PBEsol predicts that SnSr₆SiO₂ (Fm3̄m) (remark: doubtful: the cell and its end members may not have kept one structure) has an energy of mixing from Sr3SnO and Sr3SiO in the Pm-3m structure of 4.238 meV/atom.